Simulation summary

WRh2Al [P4/mmm] (-1% biaxial strain in the (100) plane) was studied in HSE06, where its V/N equals 14 Å3/atom.
rhombohedral Cd4Mg3Se7 [R3m, No. 160] (on the lattice of Mg3Zn4Se7) was studied in r²SCAN, where its hole effective mass (harmonic mean over directions) equals 0.421 m0.
rhombohedral Zn4MgSSe4 [R3m, No. 160] (+1.5% biaxial strain in the (10-10) plane) was studied in evGW0@PBEsol, where its calculated energy gap equals 2.6 eV.
Within WC, trigonal In2Au5Sb2 [P-3m1, No. 164] (remark: doubtful: it includes the strain energy of another functional's geometry) is found to have an enthalpy of formation of -0.1 eV atom⁻¹.